First-principles data

An O vacancy holding one H (charge 0; as H on metal; the missing O was bonded to 1 In, 1 Ga and 1 Zn; nearest metals Ga at 1.6 Å, In at 1.8 Å, Ga at 2.6 Å, Ga at 3.5 Å and Ga at 3.6 Å) in amorphous InGaZnO4 was studied in LAK on r2SCAN geometries (remark: not checked against measurements; a learned potential made the glass; the structure isn't a minimum in HSE06; this form is never the stable one in HSE06), where its root-mean-square width of the entire electron spin resonance spectrum arising from indium, gallium and hydrogen hyperfine interactions equals 218.5 mT, its root-mean-square width of the entire electron spin resonance spectrum arising from indium, gallium and hydrogen hyperfine interactions (neglecting the nucleus that broadens it most) equals 11.9 mT and its normalized participation ratio of the spin density (~170-atom cell) equals 0.047.